First-principles data

With PBEsol+SOC, we obtain for tetragonal AgMgRbTe<sub>2</sub> (I-4m2) (fixed CsMgAgTe<sub>2</sub> cell) a theoretical energy band gap of 1.1 eV.